Task: estimate the DFT-r2SCAN result for LaHfPt₂Al (space group I4̄m2).
Answer: width of the hyperbolic frequency range 0.00 eV and mean imaginary part of the interband dielectric function from 800 to 2500 nm 36

Task: estimate the DFT-r2SCAN result for AgCuInF₆ (space group C2/c).
Answer: me* (DOS) 23 m_e, conduction band effective density of states Nc at 300 K 2.7e+21 cm⁻³, gap to the next-higher conduction band in the same spin channel 0.94 eV, hole effective mass mh* 5.9 m_e, valence band DOS mass 6.6 m_e and effective valence band density of states (300 K) 4.3e+20 cm⁻³